Computed values

| Formula | Case | Functional | Remark | Stable charge state at the a-InGa3Zn2O8 VBM [e] | Thermodynamically stable charge state for EF at the a-InGa3Zn2O8 CBM [e] |
|---|---|---|---|---|---|
| N-on-O substitutional defect near the amorphous HfO2/amorphous InGa3Zn2O8 heterointerface | 5.5 Å into the amorphous HfO2 from interface 1, at a site bonded to 4 Hf | r²SCAN | one site in one model; shallow levels aren't counted; includes a wider rearrangement of the stack; a more oxidized form may be more stable | 5 | 2 |